With HSE06 on r2SCAN geometries, we obtain for an In atom (with a share of the trapped electrons; neighbours O at 2.15, 2.25, 2.27 and 2.55 Å; nearest metal Zn at 2.73 Å; 1.64 Å from the defect) at an O vacancy with one H 3.6 Å away (charge -1; as H on metal; the missing O was bonded to 4 Zn; the metals nearest to the vacant site are Zn at 1.6 Å, In at 1.6 Å, Zn at 1.9 Å, Zn at 3.3 Å and Zn at 3.5 Å) in amorphous phase of In-Ga-Zn-O with 1:3:6 cation stoichiometry (remark: such values missed their lab check, which had only other elements; a learned potential made the glass; metals trap two of the electrons, and in HSE06 such forms are almost never as stable as charge +1) a ¹¹⁵In quadrupolar coupling constant C_Q of -319 MHz and an asymmetry η$_{Q}$ of the quadrupole coupling tensor of 0.23.
With ωB97M-V/SMD//B3LYP-D4, we obtain for the second transition state in the aqueous cleavage of the Mo-N bond of MoO2(OH)-NHMoO2OH (a cluster model of the oxidised surface of a nitride of Mo) by F⁻ (3 further explicit waters, etchant at 1 mol/L, a path on which the metal first binds the new group; at this point: Mo-N breaks) a Mo-N Wiberg bond order (bond to the leaving group) of 0.04, an IAO charge on the central Mo atom of 1.93 e and an IAO charge q(N) of the leaving atom of -0.95 e.
With r2SCAN with half a core hole, we obtain for an O atom (neighbours Ga at 1.92 Å (which has 4 O), Ga at 2.00 Å (5 O), In at 2.32 Å (6 O), In at 2.34 Å (6 O); 2.5 Å from the defect) at an O vacancy (charge +2; the missing O was bonded to 3 In and 1 Ga; nearest metals In at 2.0 Å, In at 2.0 Å, Ga at 2.2 Å, In at 2.6 Å and Ga at 3.7 Å) in amorphous indium gallium oxide with an atomic In:Ga ratio of 3:1 (convolved with a 1 eV broadening function, energies calibrated on the observed peak of ZnO) (remark: not checked against measurements; a learned potential made the glass) an O K-edge XANES peak height (absolute cross section, peak 1 of 2) of 1.31 Mb and an O K-edge absorption cross section at the 2nd of 2 peaks of 1.00 Mb.
With DLPNO-CCSD(T)/CBS//B3LYP-D4 plus ωB97M-V/SMD solvation, we obtain for silicon–chlorine bond cleavage by HF in aqueous media on a halogen-etched silicon surface modeled as a SiH(SiH$_{3}$)$_{2}$–Cl cluster (3 extra explicit H2O, [etchant] = 1 M, associative pathway) (remark: this method missed its lab check; in ωB97M-V/SMD it lies below a neighboring minimum, so is no barrier from that side) a ΔG(separated reactants → TS2) at 25 °C (H transfer) of 12.4 kJ/mol.
With G0W0@ωB97X-D3(BJ)//ωB97X-D3(BJ), we obtain for gaseous SnBr4 (name: tin tetrabromide) a binding energy of occupied level 1, counted from the highest, with levels of like energy grouped of 11.1 eV.
With DFT-r2SCAN, we obtain for the O interstitial in InAl$_{3}$P$_{4}$ in P-43m (atomically ordered alloy) (remark: this charge state isn't settled) a r$_{min}$(O–P), charge state q = +2 of 1.66 angstrom.
Calculations on a surface Ni atom (bonded to 9 Ni, and to Mo of the adsorbate; level with the adsorbate-free surface's top heavy atom) beside the adsorbed product of the step MoO2Cl2 → MoO2Cl* + Cl* on bare Ni(111) (coverage 1.20 per nm²) with r2SCAN+rVV10 (remark: the product may have lower forms) yield a minimum bond distance r$_{min}$(Ni–Ni) of 2.41 angstrom, a maximum Ni–Ni bond length of 2.55 angstrom and a distance from surface Ni to the bonded Mo atom of the adsorbate of 2.32 angstrom.
With r2SCAN+rVV10, we obtain for one NO molecule in a-SiO$_{2}$ (normal density, bond-switching model) (at one cell's bottleneck, in a ring of 7 Si and 7 O atoms, centred 2.3 Å from the nearest atom of the undisturbed glass, closest contact N to O 2.52 Å) (remark: the glass is a bond-switching model; the search can miss sites where the gas takes an electron or reacts) a site-to-site jump distance across the barrier of 3.9 angstrom, a largest net host-atom displacement for the hop across the barrier of 0.3 angstrom, a barrier height of that single hop above the higher of its two minima, at coarser numerical settings of 0.02 eV and a saddle-point energy of that single hop relative to its lower-energy endpoint (lower-precision settings) of 1.00 eV.
Calculations on t-Hf$_{0.5}$Zr$_{0.5}$O$_{2}$:Ba (P42/nmc) with 3.12% Ba on the cation sublattice and 1.56% charge-compensating V_O on the O sublattice (film constrained in plane to the (111) net of the polar phase, biaxially strained by +3%, own lowest-energy orientation, alloy modeled by one Zr$_{16}$Hf$_{15}$BaO$_{63}$ SQS) with r2SCAN+rVV10 (remark: not checked against measurements; the tetragonal cell is distorted, and is tetragonal only on average) yield a calculated energy band gap (counting any defect levels) of 4.26 eV.
With HSE06 ΔSCF, we obtain for an O atom (bonded to 3 Zr at 2.02 to 2.65 Å; 5.3 Å from the defect's centre; 5.2 Å into the amorphous ZrO2 from the other interface) at an O vacancy (charge +2; 1.8 Å into the amorphous ZrO2 from the interface) in a stack of amorphous ZrO$_{2}$/amorphous Al$_{2}$O$_{3}$ heterostructure (remark: atoms' shifts narrowly missed their lab check; one small model of the interface; includes a wider rearrangement of the stack) an oxygen 1s binding energy minus its average over the interior of the amorphous ZrO$_{2}$ lacking the defect of 0.18 eV.
With DFT-HSE06, we obtain for missing O atom with S added, near the boundary of amorphous HfO$_{2}$ on amorphous In$_{2}$O$_{3}$ (z = 6.5 Å into amorphous In$_{2}$O$_{3}$, with z = 0 at interface 1) (remark: one site in one model; shallow levels aren't counted; includes a wider rearrangement of the stack; a more oxidized form may be more stable) a stable charge state q at E$_{F}$ = E$_{V}$ (amorphous In$_{2}$O$_{3}$) of 3 e and a stable charge q with the Fermi energy at the amorphous In$_{2}$O$_{3}$ conduction-band edge of 0.00 e.
With RPBE on r2SCAN geometries, we obtain for Pd impurity in TaSi$_{2}$ in P6$_{2}$22 (Δμ$_{i}$ ≤ 0 and vacancy E$_{f}$ ≥ 0 as the only bounds on the rich limits, no limits from other compounds) (remark: not checked against measurements) an equilibrium E$_{a}$ for interstitial diffusion from the ground-state site, Ta-rich of 4.39 eV and an equilibrium E$_{a}$ for interstitial diffusion from the ground-state site, Si-rich of 3.79 eV.
Calculations on a Cl atom (bonded to Si; Cl-Si 2.13 Å) of intact adsorbed SiCl4 on Si(100)-(2×1), with one NH2 and one H on each dimer, and every NH2 on the same side of the row (coverage 0.85 per nm²) with PBEsol ΔSCF on r2SCAN+rVV10 geometries (remark: not checked against measurements) yield a Cl 2p3/2 binding energy shift relative to Cl bonded to Si in gas-phase SiCl$_{4}$ of -3.53 eV.
Calculations on an N atom (in C12H33N4Zr; bonded to 2 C and Zr; one of 2 alike) of reacted Zr(NEtMe)4 (turned into C12H33N4Zr (with H from the slab, on Ga and O)) on a-InGaZnO$_{4}$ (6.9 OH/nm²) (areal coverage of 0.43 per square nanometer) with r2SCAN ΔSCF on r2SCAN+rVV10 geometries (remark: its lab check passed, but had no case like this; one small patch, and a learned potential made the glass; the surface is metastable, as it has a lower form; other products may be lower) yield a N 1s BE (vs. E$_{vac}$ of the adsorbate-free surface, one-point calibration to experiment) of 401.84 eV.
Calculations on Be-substituted AlP (F-43m, 1.56% Be occupancy on the Al site, 3.8×10²⁰ cm⁻³) (neutral dopants on a regular lattice, r2SCAN cell of the dopant-free crystal, SOC off) with DFT-r2SCAN (remark: the same calculation in HSE06 missed its lab check) yield a hole optical effective mass of 0.648 m_0 and an unscreened plasma frequency of 0.899 eV.
With rev-vdW-DF2, we obtain for gaseous Lu(C15H26NSi)(C4H14NSi2)2 (C15H26NSi has SMILES Cc1c(C)c(C)[c-]([Si](C)(C)N2CCCC2)c1C, C4H14NSi2 has SMILES C[SiH](C)[N-][SiH](C)C) (from the crystal with space group P21/c, Z = 4 per primitive cell) a molecular dipole moment of 4.82 D, an average lutetium–nitrogen bond length of 2.324 angstrom and an average lutetium–carbon bond length of 2.632 angstrom.
Calculations on a Cl atom (in ClSi; bonded to Si) of reacted SiHCl3 (split into ClSi (on Ta), H (on Ta) and 2 × Cl (on Ta)) on clean (110) surface of tantalum (areal coverage of 0.81 per square nanometer) with PBEsol ΔSCF on r2SCAN+rVV10 geometries (remark: not checked against measurements; other products may be lower) yield a Cl 2p3/2 binding energy shift relative to Cl bonded to Si in gas-phase SiHCl$_{3}$ (work function of the adsorbate-free surface added) of -2.90 eV.
With PBEsol on rescaled r2SCAN geometries, we obtain for interstitial O in NbSi2 in P6222 (most stable site, O next to 2 Si, O taken from H2O with release of H2) (remark: not checked against measurements) a solution energy E$_{sol}$ excluding zero-point energy of 2.28 eV and a heat of solution with the ZPE correction calculated in r2SCAN of 2.07 eV.
With ωB97X-D3(BJ), we obtain for the gas-phase oxidative addition Rh(acac)(CO) + HBr → RhH(acac)Br(CO) (acac: acetylacetonate) a Hirshfeld partial charge on the Rh atom of the first reactant of 0.26 e, a r(Br-H) for the reacting bond of reactant 2 of 1.42 angstrom, a Mayer bond order of the reacting Br-H bond in the second reactant of 0.99 and a q(Br) (Hirshfeld, second reactant) of -0.10 e.
With HSE06 ΔSCF on r2SCAN+rVV10 geometries, we obtain for a C atom (bonded to H, 2 C and Ru; one of 7 alike) of intact adsorbed Ru(EtCp)2 on hydroxylated m-ZrO$_{2}$(-111) slab with 4.5 bridge-bonded OH per nm² of surface (areal coverage of 0.75 per square nanometer) (remark: not checked against measurements) a core-level C 1s binding-energy shift (relative to C bonded to H, 2 C and Ru in gaseous Ru(EtCp)2, a mean over 7 such atoms) of -0.45 eV.
With rev-vdW-DF2, we obtain for an ordered monolayer of the thiol C12H26S (R-SH → RS* + ½ H2, R = dodecyl) on bare CoSi2(111), ending in a Si-Co-Si trilayer (5.47 molecules/nm², 2 per cell) (remark: not checked against measurements) a ΔE$_{rxn}$ per molecule (vs uncoated surface + gas, negative if favourable) of -1.32 eV, a reaction energy per unit area relative to the uncoated surface and gas-phase molecules (negative = favorable) of -7.2 eV/nm² and a Φ$_{bare}$ of 5.31 eV.
Calculations on an ordered monolayer of the sulfonic acid C8H18O3S (R-SO3H → RSO3* + ½ H2, R = octyl) on bare Rh(111) (4.02 molecules per nm², 1 per cell) with r2SCAN+rVV10 on rev-vdW-DF2 geometries (remark: not checked against measurements) yield a ΔE$_{rxn}$ per molecule (vs uncoated surface + gas, negative if favourable) of -2.05 eV and a Φ$_{bare}$ of 5.25 eV.
Calculations on the gas-phase reaction SiCl(CH$_{3}$)$_{3}$ + HBr → SiBrCl(CH$_{3}$)$_{2}$ + CH$_{4}$ with transition-state theory with Eckart tunneling on CCSD(T)//ωB97X-D3(BJ) (remark: the same calculation in ωB97M-V missed its lab check on rates; its basis overbinds saddles with such heavy atoms, so the barrier is probably too low) yield a log10 of the bimolecular rate constant in cm³/(molecule·s) at 100 °C (high-pressure limit) of -35.4, a log10 of the bimolecular rate constant in cm³/(molecule·s) at 200 °C (high-pressure limit) of -30.8, a log10 of the bimolecular rate constant in cm³/(molecule·s) at 300 °C (high-pressure limit) of -27.7 and a log10 of the bimolecular rate constant in cm³/(molecule·s) at 400 °C (high-pressure limit) of -25.6.
With r2SCAN ΔSCF, we obtain for the O interstitial neighboring Hf replacing Si in beta-Si$_{3}$N$_{4}$ (charge 0, atom: Hf with 5 N at 1.99 to 2.77 Å and 1 O at 2.03 Å, part of the defect) (remark: such values missed their lab check, which had only other elements; the frozen core may make Hf's shifts 10 to 20% too large) a Hf 4f binding energy minus that of hafnium substituting for silicon in charge state 0 of -0.04 eV, a Hf 4f initial-state CLS vs. Hf_Si (q = 0) of -0.02 eV and a final-state relaxation contribution to the Hf 4f BE shift (reference: Hf on the Si sublattice at charge 0) of -0.02 eV.